DFT results

Crystal & System & Functional & Remark & Slab LUMO energy vs. vacuum after reaction, with any gas-phase product removed [eV] \\
\hline
Si(110) surface with each topmost Si atom bonded to one H atom & etch step (*Si)(*SiH)2SiH + CF3(g) → (*Si)(*SiH)2Si• + CHF3(g) (CF3• taking H), 1.25 nm² surface cell & HSE06-D3(BJ)//r²SCAN+rVV10 & its k-points omit Γ, so the gap may be too wide & -3.71 \\